Crystal, Functional, Remark, Adatom migration barrier for hopping in the most favourable direction [eV]
single Cu adatom on a 2-ML pseudomorphic Ru film on Cu(111), RPBE, "not checked against measurements; the adatom is partly embedded, or the surface buckles under it; probably depends on the cell's size; the added element's arrangement is assumed", 0.859
"isolated Al adatom on H-covered Ru(0001) (1 ML H, fcc sites)", RPBE, the same calculation in r2SCAN+rVV10 missed its lab check on barriers, 0.208